DFT results

Calculations on rock-salt tin antimonide with r2SCAN+rVV10 yield a ΔHf of -0.01 eV/atom.